Calculated properties

- TaPt7 (I4/mmm): GFN1-xTB (tight binding) volume 16.7 Å³ per atom